DFT results

* Q³ α-cristobalite SiO2(101) surface (4.9 SiOH nm⁻²), band of the symmetric Si-C stretch of CH3 bonded to Si (mixed with the symmetric Si-O stretch of O bonded to two Si; one mode per cell) at the reacting site before the step O-SiMe3* + ZrCp(NMe2)3 → O-Zr(C5H5)(NMe2)2* + SiMe3(NMe2) (earlier: SiMe3(NMe2) binds at O-H and loses NMe2 as HNMe2), supercell cross-section 1.6 nm²: rev-vdW-DF2 avg. bond length (stretching bonds) 1.871 Å
* a single Mo adatom at a close-packed step of Pt(100): DFT (PBEsol) (remark: the adatom is metastable, as it's lower once it enters or rearranges the surface; functionals disagree on its spin) adatom energy at the step bottom relative to the terrace -0.388 eV
* amorphous ternary oxide containing gallium and zinc in a mole ratio of 1 to 1, O atom (bonded to 1 Ga and 2 Zn; 2.19 Å from the defect) at interstitial H (charge -1; as a hydroxyl; nearest metals Zn at 2.4 Å, Zn at 2.4 Å, Zn at 2.6 Å, Zn at 2.7 Å and Zn at 3.2 Å): LAK on r2SCAN geometries (remark: such values missed their lab check; a learned potential made the glass; metals trap two of the electrons; includes a lasting rearrangement of the glass) ¹⁷O QCC (C_Q) 4.29 MHz
* clean cobalt (0001) surface, ordered monolayer of the thiol C11H22S (R-SH → RS* + ½ H2, R = undec-10-enyl), coverage 4.76 molecules nm⁻², 1 per surface cell: rev-vdW-DF2 (remark: not checked against measurements; uncertain by about 0.2 μB) coating-induced spin moment change of the ferromagnetic slab -0.7 μB per molecule
* HCOOH* → HCO* + OH* on CO/Ru(0001) (CO precoverage = 5.9 nm⁻²), cell cross-section 1.02 nm^2: harmonic transition-state theory on RPBE//rev-vdW-DF2 (remark: the reactant is unbound in this method, so this means little) log10(k1/s⁻¹), forward step, T = 200 °C 8.1, log10(k1/s⁻¹), forward step, T = 300 °C 8.9, log10(k1/s⁻¹), forward step, T = 400 °C 9.5
* HfZrO4 [Pc], F on O's site next to La on Hf's site, polar orthorhombic phase, Hf and Zr in alternate (001) planes, charge -2, on the O site with 2 Zr at 2.04 to 2.16 Å and 1 Hf at 2.13 Å, atom: F with 2 Zr at 2.17 Å, 1 La at 2.47 Å and 5 O at 2.57 to 2.77 Å, part of the defect: DFT (r2SCAN) ground-state Bader charge of F -0.81 e
* interfacial diffusion of H at the Cu(111)/TaN(0001) coincidence interface with Ta-terminated WC-type TaN, 4:3 coincidence cell, rotation angle 30°, TaN strained by -0.6% and -0.6%: DFT (PBEsol) (remark: the same calculation in r2SCAN missed its lab check; an idealized interface) relative stability of substitutional H (energy above the lowest-energy H state there) 0.65 eV, energy difference between interstitial H and the most stable state of H there 0.00 eV
* Ga dangling bond back-bonded to three As atoms near the Al2O3/In0.5Ga0.5As(110) interface, 1.2 Å into the In0.5Ga0.5As from interface 1, the upper (110) face of In0.5Ga0.5As against Al2O3, total charge 0, reaction: Ga-H → bare Ga + H on a nearby anion: r2SCAN + transition-state theory with a kT/h prefactor (remark: one path at one site in one model; not checked against measurements) log10 of the forward rate constant (s⁻¹) from the ZPE-corrected barrier at 125 °C -17.9, log10 of the forward rate constant (s⁻¹) from the ZPE-corrected barrier at 400 °C -5.1, zero-point-corrected log10 of the reverse reaction rate in s⁻¹ at 125 °C 5.1, zero-point-corrected log10 of the reverse reaction rate in s⁻¹ at 400 °C 8.5
* the reaction COOH* → CO2* + H* on Ir(100): harmonic transition-state theory on r2SCAN+rVV10//rev-vdW-DF2 (remark: the same calculation in rev-vdW-DF2 missed its lab check on barriers) log10(k1/s⁻¹), forward step, T = 200 °C 2.5, log10(k1/s⁻¹), forward step, T = 300 °C 4.4, log10(k1/s⁻¹), forward step, T = 400 °C 5.6, log10 kb (s⁻¹ per site, unit coverages) at 300 °C 4.4
* bare α-Al2O3(0001), etch step SF6(g) → 3 F (each on 1 Al) + SF3 (near the surface, with no covalent bond to it), where the SF3 is held as a cation (SF6 breaking its S-F bond), 1.37 nm² cell: rev-vdW-DF2//r2SCAN+rVV10 (remark: not checked against measurements) binding energy of the reactant on the surface before reaction (negative if bound) -0.31 eV, ΔE_rxn (separated reactants → product) -3.19 eV
* β-gallium oxide [C2/m, no. 12], gold interstitial: DFT (r2SCAN) Bader charge on Au for defect charge state q = -1 -0.41 e
* IGZO (InGaZnO4) [P2/m, no. 10], hydrogen interstitial complexed with a vacant indium site, ordered-cation cell, In site, coordination number 6 (O), d_avg = 2.19 Å, M = 2 μB (q = +2), M = 1 μB (q = +1): HISS (remark: the same atoms are lower as another defect; from an extrapolated curve; such values missed their lab check) Franck–Condon shift dFC in charge state +2, from the geometry of charge state +1 1.91 eV
* gas-phase protolysis Mo(N(CH3)2)4 + (CH3)3CNH2 → Mo((CH3)3CNH)(N(CH3)2)3 + HN(CH3)2: transition-state theory with Eckart tunneling on ωB97M-V//ωB97X-D3(BJ) (remark: this method missed its lab check on rates; part of the path wasn't followed, so the barrier may be higher) log10 k at 100 °C (high-pressure limit, k in cm³ molecule⁻¹ s⁻¹) -26.5, log10 k at 200 °C (high-pressure limit, k in cm³ molecule⁻¹ s⁻¹) -24.3, log10 k at 300 °C (high-pressure limit, k in cm³ molecule⁻¹ s⁻¹) -22.7, log10 k at 400 °C (high-pressure limit, k in cm³ molecule⁻¹ s⁻¹) -21.6
* GaN(10-10) terminated by one NH2 per top Ga and one H per top N, loaded with 4.1 HCl/nm², removal of one surface atom as GaCl3(g), 0.99 nm^2 surface supercell: r2SCAN+rVV10 (remark: not checked against measurements; an upper bound) lowest-energy removal cost among the sites examined, any ligands taken off the surface 5.04 eV
* vacant O site near the boundary between non-crystalline La2O3 and non-crystalline HfO2, at a depth of 5.7 Å in amorphous La2O3 from interface 1, 4-fold coordinated by La: hybrid DFT (HSE06) (remark: one site in one model; this method missed its lab check) one third of the trace of the 139La hyperfine tensor A, atom with the most spin, charge state -1 285.2 MHz
* gas-phase protolysis Pt(CH3)3Cp + HBr → Pt(CH3)3Br + CpH: ωB97X-D3(BJ) change in entropy from reactants to products at 298 K and 1 bar 37.0 J/(mol K), ΔZPE of reaction 8.0 kJ/mol